[r²SCAN+U] iron(III) fluoride (space group #47): density = 3.16 g/cm³, energy above competing phases = 14 meV/atom [observed: FeF3 (R-3c): density 3.52 g/cm³ (293 K)]